reaction CH2CHO* + O* → CH2CO* + OH* on the Ru(0001) surface / rev-vdW-DF2 (remark: not checked against measurements) / ΔE_rxn (species adsorbed separately) 0.44 eV
dissociation step *MoO2(C2H4)Cl → *MoO2Cl + *C2H4 on the (110) facet of Mo / rev-vdW-DF2 (remark: this method puts whole depositions too far uphill) / ΔE_rxn (species adsorbed separately) -0.19 eV